Computed values

| Crystal | Case | Theory | Remark | Result |
|---|---|---|---|---|
| reaction AlH₃Cl* → AlH₃* + Cl* on Al-terminated D023-ZrAl₃(110) | - | optB88-vdW//rev-vdW-DF2 | this method puts whole depositions too far uphill | reaction energy at infinite separation of the adsorbed species -0.35 eV |
| 4H-SiC(0001̄):H surface | reaction CH4(g) + H* → CH3* + H2(g) (exchange with a surface group; the two bonds swap partners) at a surface C atom, 0.98 nm² cell | r2SCAN+rVV10 | - | change in zero-point energy upon adsorption, before any reaction 0.01 eV; ZPE correction to the reaction energy from separated reactants to separated products -0.18 eV |
| interstitial O near the interface of amorphous HfO2 on amorphous InGa3Zn2O8 | 0.1 Å into the amorphous HfO2 from interface 2, bonded to 1 Hf + 2 O at charge +2, bonded to 2 Hf + 1 In at charge -2 | HSE06 | one site in one model; this method missed its lab check | 17O isotropic hyperfine interaction at the main spin-bearing atom, charge state +1 -49.4 MHz |
| Ir(CH₂CHCH₂)(CO)₃(a) → Ir(CH₂CHCH)(CO)₃(a) + H(a) on the Ir(111) surface with a preadsorbed oxygen density of 7.4 atoms/nm² | 1.61 nm² cell | rev-vdW-DF2 | this method missed its lab check on clean surfaces' barriers; the barrier may be far too high, as the path may not begin at the reactant's lowest pose; the clean surface was searched harder than the layer | transition-state destabilization relative to the clean surface, both energies referenced to the gas (positive = less stable) 2.00 eV |
| a-In-Ga-O (cation ratio In:Ga = 2:1) | In atom (bonded to 5 O; 3.34 Å from the defect) at interstitial H (charge -1; as H on metal; nearest metals Ga at 1.7 Å, In at 2.2 Å, In at 2.8 Å, Ga at 2.9 Å and Ga at 3.1 Å) | HSE06 on r2SCAN geometries | such values missed their lab check, which had only other elements; a learned potential made the glass; the structure isn't a minimum in HSE06; usually not the lowest form at this charge | C_Q (e²qQ/h) of ¹¹⁵In 194 MHz |
| near-interfacial O_i defect in an a-HfO₂/a-In₂O₃ stack | 1.4 Å into the amorphous In2O3 from interface 1, bonded to 2 In + 1 O at charge +2, bonded to 4 In at charge -2 | HSE06 | one site in one model; a metastable level; the glass itself may hold the carrier; its depth differs with its charge; this method missed its lab check; includes rebonding | vertical charge transition level above the VBM of amorphous In₂O₃ (charge +1 → 0) 2.74 eV; E_rel (q: +1 → 0, after the vertical transition) 1.81 eV; ΔQ (+1/0) 25.0 amu^½ Å |
| single O vacancy in the near-interface region of an amorphous Al₂O₃/(2̄01)-oriented β-Ga₂O₃ structure | 3.3 Å into the β-Ga2O3 from interface 1, total charge +2, reaction: H in the O vacancy + H on a nearby anion → the vacancy + H2 | r2SCAN + harmonic transition-state theory | one path at one site in one model; only H's modes are counted; no tunnelling; not checked against measurements | factor by which the forward reaction is faster with hydrogen than with deuterium at 125 °C 3.3; factor by which the forward reaction is faster with hydrogen than with deuterium at 400 °C 2.1; kH/kD for the reverse reaction at 125 °C 2.2; kH/kD for the reverse reaction at 400 °C 2.1 |
| amorphous InGaZnO4 of low density (5.24 g/cm³) | O atom (neighbours Ga at 1.80 Å (which has 4 O), In at 2.06 Å (5 O), Zn at 2.19 Å (5 O)), defect-free, quenched sample 5, 1 eV broadening, energy scale calibrated to ZnO's measured peak | LAK with a full core hole on r2SCAN geometries | not checked against measurements; a learned potential made the glass | oxygen K-edge photoabsorption cross section at peak 1 of 3 1.00 Mb; cross section at the 2nd of 3 maxima in the O K-edge NEXAFS 0.73 Mb; O K-edge absorption cross section at the 3rd of 3 peaks 0.49 Mb |
| amorphous Al3O3N | reaction Al-N + NH3 → Al-NH2 + H-N of one molecule with one Al-N bond, at one 1.92 Å bond picked as typical, with the attacked Al bonded to 2 O and 2 N, and the leaving N to 4 Al at angles of 100°, 101° and 113° to the bond | r2SCAN+rVV10 | this method missed its lab check on reaction energies; a learned potential made the glass; other bonds change too; the search is unsure in glasses with a metal; includes a lasting rearrangement of the glass | E(product) − E(empty glass) − E(free molecule) 1.72 eV |
| Si₂Cl₆* → 2 SiCl₃* step on MoSi₂(112) (tetragonal, Si-terminated) at an Mo precoverage of 19.4 atoms per nm² | 1.24 nm² cell | rev-vdW-DF2 | this method missed its lab check on clean surfaces' barriers; only an estimate, as no saddle converged; a reactant or product has no intact minimum | transition-state energy referenced to the vapor-phase reactant -1.30 eV |
| Al(CH₃)₂Cl adsorbate on the Al termination of RuAl(100) with an existing CO adlayer (11.2 CO nm⁻²) | 1.07 nm² cell | RPBE//rev-vdW-DF2 | the same calculation in rev-vdW-DF2 missed its lab check on clean surfaces; it binds differently on the clean surface | adsorption energy difference from the bare surface (positive if weaker) 1.01 eV |
| a-In–Ga–Zn–O with cation ratio In:Ga:Zn = 1:4:1 | O atom (bonded to 1 In, 2 Ga and 1 Zn at 1.85 to 2.24 Å), defect-free, quenched sample 3 | r²SCAN | such values missed their lab check; a learned potential made the glass | NQCC C_Q for ¹⁷O -2.00 MHz; quadrupolar asymmetry 0.89 |